Calculated properties

Task: estimate the r²SCAN result for Na3InP2 (Ibam) (-2% biaxial strain in the (001) plane).
Answer: largest Na–ligand distance in the first coordination shell 3.597 Å and out-of-plane strain ε⊥ for the (001) orientation 1.734 %